Simulation summary

[MACE-MPA-0 (machine-learned potential)] orthorhombic Co3 Fe3 Ni1 (Fmm2): formation energy = 0.0 eV/atom
[DFT-PBEsol] Fe4Co4SiGe3 (Cc): formation energy = -0.2 eV/atom
[DFT-PBEsol] rhombohedral Hg1 S1 Se5 Zn5 (R3): formation energy = -0.6 eV/atom
[DFT-r2SCAN] hexagonal As1 Hf4 S1 Si2 (P-6m2): formation energy = -1.0 eV/atom
[DFT-PBEsol] monoclinic Hg4 Mg1 S2 Se4 Zn1 (Cm): formation energy = -0.5 eV/atom
[DFT-PBEsol] cubic Cu1 O6 Pb2 W1 (Fm-3m): formation energy = -1.4 eV/atom
[GAM] tetragonal Cu1 Ga4 Mn5 (P4/mmm) (remark: doubtful: it includes the strain energy of another functional's geometry): formation energy = -0.2 eV/atom
[DFT-r2SCAN] orthorhombic Ir1 Mo5 (Amm2) (remark: doubtful: it includes the strain energy of another functional's geometry): formation energy = 0.2 eV/atom
[vdW-DF2] tetragonal Cr1 Li3 O8 (I-42m): formation energy = -1.4 eV/atom
[DFT-r2SCAN] orthorhombic Co6 Fe1 Pd1 (Pmm2) (remark: doubtful: it includes the strain energy of another functional's geometry): formation energy = 0.0 eV/atom
[rev-vdW-DF2] hexagonal Fe2 Ga2 S5 (P63/mmc): formation energy = -0.6 eV/atom
[PET-MAD-S 1.6 (machine-learned potential)] triclinic Mo1 Nb1 Pt2 Si6 W1 (P1), P1-type order, 0% pairs of dissimilar atoms: formation energy = -0.3 eV/atom
[DFT-r2SCAN] IrPd3Ge4 (Pm): formation energy = -0.4 eV/atom
[DFT-PBEsol] RbKAs6 (I422): formation energy = 0.2 eV/atom
[PBEsol+SOC] Sc2InS (R-3m) (remark: doubtful: it includes the strain energy of another functional's geometry): formation energy = -1.2 eV/atom
[PET-OMat-S (machine-learned potential)] trigonal Ca1 Mg1 Rh2 Si2 (P-3m1): formation energy = -0.7 eV/atom